DFT results

palladium silicide [Fm-3m, #225], +1.5% (001) biaxial strain, out-of-plane dimension fixed by PBE -> lowest optical phonon frequency at Γ (imaginary shown as negative) 164.8 cm-1
Ge3Si [P-4m2, #115], +2% [001] uniaxial strain by Tersoff (force field) -> lowest optical phonon frequency at Γ (imaginary shown as negative) 171.2 cm-1
CdI2-type palladium ditelluride, -3% (0001) biaxial strain, out-of-plane dimension fixed by PET-OMAD-S (machine-learned potential) -> lowest optical phonon frequency at Γ (imaginary shown as negative) 86.05 cm-1
InGaPAs [R3m], -2.4% biaxial strain in the (0001) plane by PET-MAD-S 1.6 (machine-learned potential) -> lowest optical phonon frequency at Γ (imaginary shown as negative) 57.40 cm-1
RbAu3NI [P3m1, #156] by PET-OMAD-S (machine-learned potential) -> lowest optical phonon frequency at Γ (imaginary shown as negative) 31.52 cm-1
hcp iron by SevenNet-0 (machine-learned potential) -> lowest optical phonon frequency at Γ (imaginary shown as negative) 141.0 cm-1
In3Ga2P3As2 [R3m, #160] by PBEsol -> lowest optical phonon frequency at Γ (imaginary shown as negative) 36.56 cm-1
bismuth antimonate [Cmmm, #65], +0.8% [010] uniaxial strain by PBE -> lowest optical phonon frequency at Γ (imaginary shown as negative) 76.67 cm-1, ε∞ (isotropic average) 6.410
CdZnS2 [P3m1, #156], -3% (11-20) biaxial strain by PET-OMAD-S (machine-learned potential) -> lowest optical phonon frequency at Γ (imaginary shown as negative) 46.57 cm-1
alpha-strontium disilicide, -1.5% (111) biaxial strain by PET-OMat-S (machine-learned potential) -> lowest optical phonon frequency at Γ (imaginary shown as negative) 81.39 cm-1
ScGaAl2O6 [R3, #146] by MACE-MPA-0 (machine-learned potential) -> lowest optical phonon frequency at Γ (imaginary shown as negative) 183.8 cm-1
InGaN2 [P3m1, #156], +1% (10-10) biaxial strain by PET-MAD-S 1.6 (machine-learned potential) -> lowest optical phonon frequency at Γ (imaginary shown as negative) 110.8 cm-1
GaAl3As4 [Amm2, #38] by PBEsol -> lowest optical phonon frequency at Γ (imaginary shown as negative) 62.07 cm-1
SiMoN2 [R-3m, #166] by MACE-MPA-0 (machine-learned potential) -> lowest optical phonon frequency at Γ (imaginary shown as negative) -43.39 cm-1
Al2AsSb [R3m, #160] by PET-OMat-S+D3(BJ) (machine-learned potential) -> lowest optical phonon frequency at Γ (imaginary shown as negative) 53.14 cm-1
Mg3SeTe2 [Immm] by PET-OMat-S (machine-learned potential) -> lowest optical phonon frequency at Γ (imaginary shown as negative) 50.49 cm-1
Pd2GaAl3 [Fmm2] by PET-OMat-S (machine-learned potential) -> lowest optical phonon frequency at Γ (imaginary shown as negative) 68.11 cm-1
Ag3Fe [Fm-3m, #225] by MACE-MPA-0 (machine-learned potential) -> lowest optical phonon frequency at Γ (imaginary shown as negative) 110.4 cm-1
FeCoCu [P3m1, #156] by MACE-MPA-0 (machine-learned potential) -> lowest optical phonon frequency at Γ (imaginary shown as negative) 95.15 cm-1
Al4P3As [Amm2, #38] by LDA -> lowest optical phonon frequency at Γ (imaginary shown as negative) 82.71 cm-1
VSiC2 [P63mc] by PET-OMat-S (machine-learned potential) -> lowest optical phonon frequency at Γ (imaginary shown as negative) 103.5 cm-1
AuCu3-type LuGa3 by PET-OMat-S (machine-learned potential) -> lowest optical phonon frequency at Γ (imaginary shown as negative) 84.49 cm-1
InPb2VO6 [Amm2, #38] by PET-MAD-S 1.6 (machine-learned potential) -> lowest optical phonon frequency at Γ (imaginary shown as negative) 50.08 cm-1
Ni5AgSn2 [Amm2, #38] by PET-OMat-S (machine-learned potential) -> lowest optical phonon frequency at Γ (imaginary shown as negative) 71.01 cm-1
Ti4W2CN [P-3m1, #164] by SevenNet-0 (machine-learned potential) -> lowest optical phonon frequency at Γ (imaginary shown as negative) 40.75 cm-1
pyrite-type iron ditelluride by PBE -> lowest optical phonon frequency at Γ (imaginary shown as negative) 96.65 cm-1
WC-type vanadium nitride [P-6m2, #187], +3% strain along the [1-100] axis, no transverse cell relaxation by PBEsol -> lowest optical phonon frequency at Γ (imaginary shown as negative) 548.0 cm-1
HfSnO4 [Cmmm, #65], -2.4% [001] uniaxial strain by PET-MAD-S 1.6+D3(BJ) (machine-learned potential) -> lowest optical phonon frequency at Γ (imaginary shown as negative) 93.02 cm-1
Zr3SnO8 [Immm, #71] by PBEsol -> lowest optical phonon frequency at Γ (imaginary shown as negative) 57.51 cm-1, ε∞ (isotropic average) 4.973, n_avg (long-wavelength limit, mean over directions) 2.230
lutetium oxyiodide [P4/nmm, #129] by PBE+D3(BJ) -> lowest optical phonon frequency at Γ (imaginary shown as negative) 52.20 cm-1, ε∞ (isotropic average) 5.090, n_avg (long-wavelength limit, mean over directions) 2.256, double refraction (ne − no) -0.218
KYHf2O6 [I-42m, #121] by MACE-MPA-0+D3(BJ) (machine-learned potential) -> lowest optical phonon frequency at Γ (imaginary shown as negative) -162.7 cm-1
Pb3ZrHf2O9 [P4/mmm, #123] by SevenNet-0 (machine-learned potential) -> lowest optical phonon frequency at Γ (imaginary shown as negative) -124.8 cm-1